DFT results

beta-silicon nitride in P6<sub>3</sub>/m, hexagonal, boron atom occupying a silicon lattice site paired with a carbon atom occupying a nitrogen lattice site, N site in a shell of 3 Si, mean radius 1.73 Å, charge states 0 and -1 with net moments of 0 μB and 1 μB respectively; HISS (remark: this method missed its lab check); charge-state transition level (−/0) referenced to the VBM 1.97 eV; charge-state transition level (−/0) under the CBM 4.65 eV
cubic yttria in Ia-3, cubic, copper atom occupying an yttrium lattice site, Y site in a shell of 6 O, mean radius 2.28 Å, charge states -1 and -2 with net moments of 1 μB and 0 μB respectively; HISS (remark: it has rearranged away from the named sites; this method missed its lab check); charge-state transition level (2−/−) referenced to the VBM 4.10 eV; charge-state transition level (2−/−) under the CBM 2.32 eV
cubic boron nitride, silicon atom occupying a boron lattice site, net magnetization 1 μB (q = 0), 0 μB (q = -1); DD-r²SCAN (remark: one charge is never the lowest (negative U)); charge-state transition level (−/0) referenced to the VBM 6.00 eV; charge-state transition level (−/0) under the CBM 0.68 eV
MgZn<sub>7</sub>Se<sub>8</sub> in F-43m, cubic, arsenic in an interstitial position, chemically ordered alloy; HSE06 (remark: a lower state may be missing; the guest may have taken a host atom's site; the host's gap may be too narrow; this method missed its lab check); charge-state transition level (+/3+) referenced to the VBM 0.49 eV; charge-state transition level (+/3+) under the CBM 2.01 eV
yttrium aluminum garnet (YAG), phosphorus atom occupying an yttrium lattice site; DD-RSH-CAM (remark: the host's gap may be too wide); charge-state transition level (2−/0) referenced to the VBM 6.32 eV; charge-state transition level (2−/0) under the CBM 1.76 eV
InAl3P4 in P-43m, Hf on Al's site, an ordered alloy; HSE06 (remark: spin-orbit coupling matters here, and is left out; less sure for a partly filled d or f shell; the host's gap may be too narrow; this method missed its lab check); charge-state transition level (0/+) referenced to the VBM 1.94 eV; charge-state transition level (0/+) under the CBM 0.46 eV
Ge (germanium), lattice vacancy paired with hydrogen in an interstitial position, charge-state-specific ground-state geometry; r2SCAN (remark: the spin is unsure); charge-state transition level (−/0) referenced to the VBM 0.05 eV; rate of change with pressure of E<sub>T</sub> − E<sub>V</sub> for the (0/-1) level 0 meV/GPa; d(E<sub>C</sub> − E<sub>T</sub>)/dp, 0/-1 level 47 meV/GPa
C in Fd-3m, interstitial C, net spin 1 μB at charge -1 and 0 μB at charge -2, in a metastable form at charge -1; HISS (remark: this method missed its lab check); charge-state transition level (2−/−) referenced to the VBM 5.50 eV; charge-state transition level (2−/−) under the CBM 0.52 eV
rutile SnO2 in P42/mnm, Re on Sn's site, net spin 0 μB at charge +3 and 1 μB at charge +2; r2SCAN (remark: one charge would lose its carrier to a band; this method missed its lab check); charge-state transition level (2+/3+) referenced to the VBM -0.19 eV; charge-state transition level (2+/3+) under the CBM 1.96 eV
ZnO (zinc oxide), copper atom occupying a zinc lattice site paired with a sulfur atom occupying an oxygen lattice site, charge-state-specific ground-state geometry; HSE06 (remark: its two charges lie on unlike sites or axes; not checked against measurements); charge-state transition level (+/2+) referenced to the VBM 0.47 eV; rate of change with pressure of E<sub>T</sub> − E<sub>V</sub> for the (+2/+1) level -64 meV/GPa; d(E<sub>C</sub> − E<sub>T</sub>)/dp, +2/+1 level 81 meV/GPa
Aurivillius-phase strontium bismuth tantalate in Cmc2<sub>1</sub>, orthorhombic, tungsten atom occupying a strontium lattice site; r²SCAN with HSE06 band edges (remark: spin-orbit coupling matters here, and is left out; less sure for a partly filled d or f shell; the host's gap is unsure); charge-state transition level (3+/4+) referenced to the VBM 2.63 eV; charge-state transition level (3+/4+) under the CBM 1.13 eV; charge-state transition level (2+/3+) referenced to the VBM 3.08 eV; charge-state transition level (2+/3+) under the CBM 0.69 eV; charge-state transition level (+/2+) referenced to the VBM 3.33 eV; charge-state transition level (+/2+) under the CBM 0.44 eV
MgAl2O4 spinel in Fd-3m, Re on Al's site; DD-RSH-CAM (remark: spin-orbit coupling matters here, and is left out; less sure for a partly filled d or f shell; the host's gap may be too wide); charge-state transition level (−/0) referenced to the VBM 7.31 eV; charge-state transition level (−/0) under the CBM 1.92 eV; charge-state transition level (2−/−) referenced to the VBM 8.49 eV; charge-state transition level (2−/−) under the CBM 0.74 eV
In_Se in free-standing monolayer 1T-PtSe<sub>2</sub>; r²SCAN+rVV10 (remark: an unsure charge correction; such values missed their lab check); charge-state transition level (2−/−) referenced to the VBM 2.19 eV; charge-state transition level (2−/−) under the CBM -0.62 eV; ε(-1/-2) vs. vacuum -3.76 eV
HfZrO4 in Pc, Sc on Hf's site next to a vacancy of O, on the O site with 2 Hf + 2 Zr neighbours at a mean 2.19 Å, net spin 1 μB at charge 0 and 0 μB at charge -1, in a metastable form at charge 0; r2SCAN (remark: this method missed its lab check); charge-state transition level (−/0) referenced to the VBM 3.31 eV; charge-state transition level (−/0) under the CBM 1.16 eV
hexagonal La2O3 in P-3m1, Y on La's site next to interstitial O, in its lowest form at each charge; HSE06 (remark: not checked against measurements); charge-state transition level (2−/0) referenced to the VBM 2.32 eV; rate of change with pressure of E<sub>T</sub> − E<sub>V</sub> for the (0/-2) level 35 meV/GPa; d(E<sub>C</sub> − E<sub>T</sub>)/dp, 0/-2 level -30 meV/GPa
4H-silicon carbide in P6<sub>3</sub>mc, hexagonal, arsenic atom occupying a silicon lattice site paired with a boron atom occupying a carbon lattice site, charge-state-specific ground-state geometry; r2SCAN (remark: its two charges lie on unlike sites or axes; one charge would lose its carrier to a band; not checked against measurements); charge-state transition level (0/+) referenced to the VBM 0.00 eV; rate of change with pressure of E<sub>T</sub> − E<sub>V</sub> for the (+1/0) level 1 meV/GPa; d(E<sub>C</sub> − E<sub>T</sub>)/dp, +1/0 level 1 meV/GPa
ZrSiO<sub>4</sub> (zirconium silicate) in I4<sub>1</sub>/amd, tetragonal, ruthenium atom occupying a silicon lattice site; DD-RSH-CAM (remark: less sure for a partly filled d or f shell; the carriers may be the host's own; a charge may not be stable); charge-state transition level (2+/3+) referenced to the VBM 0.86 eV; charge-state transition level (2+/3+) under the CBM 7.14 eV; charge-state transition level (4−/3−) referenced to the VBM 7.66 eV; charge-state transition level (4−/3−) under the CBM 0.34 eV
O interstitial in 1:2:1 (In:Ga:Zn) amorphous In-Ga-Zn oxide, at a site where it rests at charge 0 as a peroxide ion, with O bonded to In at 2.11 Å, In at 2.21 Å, and O bonded to Zn at 2.03 Å, Zn at 2.21 Å, In at 2.25 Å; r2SCAN (remark: a learned potential made the glass; not checked against measurements, and a related check on crystals missed; one site in one model); charge-state transition level (2−/0) referenced to the VBM 0.96 eV
MgO (magnesium oxide), titanium atom occupying a magnesium lattice site paired with a magnesium vacancy, charge-state-specific ground-state geometry; HSE06 (remark: not checked against measurements); charge-state transition level (2−/−) referenced to the VBM 5.83 eV; rate of change with pressure of E<sub>T</sub> − E<sub>V</sub> for the (-1/-2) level 30 meV/GPa; d(E<sub>C</sub> − E<sub>T</sub>)/dp, -1/-2 level 34 meV/GPa
c-indium(III) oxide, tin atom occupying an indium lattice site paired with a native oxygen interstitial, charge-state-specific ground-state geometry; r2SCAN (remark: the pair may not be bound; one charge would lose its carrier to a band; not checked against measurements); charge-state transition level (+/2+) referenced to the VBM -0.23 eV; rate of change with pressure of E<sub>T</sub> − E<sub>V</sub> for the (+2/+1) level -14 meV/GPa; d(E<sub>C</sub> − E<sub>T</sub>)/dp, +2/+1 level 48 meV/GPa
α-tin monoxide in P4/nmm, tetragonal, manganese in an interstitial position; HSE06 (remark: an unsure finite-size correction; a lower state may be missing; a less sure level; less sure for a partly filled d or f shell; a charge may not be stable; this method missed its lab check); charge-state transition level (+/2+) referenced to the VBM 0.01 eV; charge-state transition level (+/2+) under the CBM 0.33 eV; charge-state transition level (0/+) referenced to the VBM 0.17 eV; charge-state transition level (0/+) under the CBM 0.16 eV
Si (silicon), substitutional platinum atom paired with fluorine in an interstitial position, charge-state-specific ground-state geometry; r2SCAN; charge-state transition level (0/+) referenced to the VBM 0.45 eV; rate of change with pressure of E<sub>T</sub> − E<sub>V</sub> for the (+1/0) level 25 meV/GPa; d(E<sub>C</sub> − E<sub>T</sub>)/dp, +1/0 level -43 meV/GPa
ZnTe in F-43m, Sb on Zn's site, net spin 1 μB at charge +2 and 0 μB at charge +1; DD-r²SCAN; charge-state transition level (+/2+) referenced to the VBM 0.19 eV; charge-state transition level (+/2+) under the CBM 2.30 eV
self-trapped holes (a peroxide at charge +2) in amorphous In-Ga-Zn oxide (In:Ga:Zn = 2:1:2), average for sites at the top of the valence band; r2SCAN (remark: a learned potential made the glass; not checked against measurements, and a related check on crystals missed); charge-state transition level (0/2+) referenced to the VBM -0.07 eV
hafnon (hafnium silicate), lanthanum atom occupying a hafnium lattice site paired with a silicon-on-hafnium antisite, charge-state-specific ground-state geometry; DD-r²SCAN (remark: not checked against measurements); charge-state transition level (2−/−) referenced to the VBM 6.32 eV; rate of change with pressure of E<sub>T</sub> − E<sub>V</sub> for the (-1/-2) level 77 meV/GPa; d(E<sub>C</sub> − E<sub>T</sub>)/dp, -1/-2 level -52 meV/GPa
Al<sub>2</sub>SbAs in P-4m2, tetragonal, zinc atom occupying an aluminum lattice site, chemically ordered alloy; DD-RSH-CAM (remark: spin-orbit coupling matters here, and is left out; may be too deep; not converged with the cell's size; this method missed its lab check); charge-state transition level (−/0) referenced to the VBM 0.36 eV; charge-state transition level (−/0) under the CBM 1.06 eV
rhombohedral LaAlO3 in R-3c, Sc on Al's site, in its lowest form at each charge; HSEsol (remark: not checked against measurements); charge-state transition level (0/+) referenced to the VBM 0.07 eV
Ge4Se3S in P-1, interstitial W, an ordered alloy; HSE06 (remark: a lower state may be missing; spin-orbit coupling matters here, and is left out; less sure for a partly filled d or f shell; a charge may not be stable; this method missed its lab check); charge-state transition level (0/+) referenced to the VBM 0.70 eV; charge-state transition level (0/+) under the CBM 0.76 eV; charge-state transition level (3−/2−) referenced to the VBM 1.45 eV; charge-state transition level (3−/2−) under the CBM 0.01 eV
WO<sub>3</sub> (tungsten(VI) oxide) in P2<sub>1</sub>/c, monoclinic, nickel in an interstitial position; HSE06 (remark: a lower state may be missing; not converged with the cell's size; less sure for a partly filled d or f shell; the host's gap is unsure; a less sure level; this method missed its lab check); charge-state transition level (0/2+) referenced to the VBM 2.52 eV; charge-state transition level (0/2+) under the CBM 0.65 eV
sapphire (aluminum oxide), nickel in an interstitial position, net magnetization 2 μB (q = +2), 1 μB (q = +1); HISS (remark: this method missed its lab check); charge-state transition level (+/2+) referenced to the VBM 5.09 eV; charge-state transition level (+/2+) under the CBM 4.35 eV
α-molybdenum(VI) oxide, tungsten in an interstitial position; HSE06 (remark: a lower state may be missing; spin-orbit coupling matters here, and is left out; less sure for a partly filled d or f shell; the host's gap is unsure; this method missed its lab check); charge-state transition level (3+/5+) referenced to the VBM 1.83 eV; charge-state transition level (3+/5+) under the CBM 1.69 eV
baddeleyite (zirconium dioxide), native oxygen interstitial, net magnetization 0 μB (q = 0), 1 μB (q = -1); DD-r²SCAN (remark: one charge is never the lowest (negative U)); charge-state transition level (−/0) referenced to the VBM 3.19 eV; charge-state transition level (−/0) under the CBM 2.82 eV